Computed values

## monoclinic CoO₂ in C2/m, No. 12
r2SCAN+U+rVV10 results
electron effective mass: 4.00 m_e